Simulation summary

Task: estimate the r2SCAN+rVV10 result for Rb2NpPuSe4 (P2/m).
Answer: electron DOS mass mde 6.9 m_e, conduction band effective density of states Nc at 300 K 4.6e+20 cm⁻³, energy separation to the next conduction band of the same spin 0.10 eV, energy of the opposite-spin conduction band minimum above the CBM 0.98 eV, hole mass 0.93 m_e and density-of-states mass md* for holes 1.2 m_e